Simulation summary

Formula & Symmetry & System & Method & Remark & Substitution energy [eV] \\
\hline
RuTlOCl4 & - & S substituting for Cl in a sheet, 1 in 16 & PET-OMAD-S (machine-learned potential) & - & 1.09 \\
AgAlO$_2$ & P6$_3$/mmc & As-on-Al substitution, 1 in 8 & OFR2 & doubtful: it includes the strain energy of another functional's geometry & 6.83 \\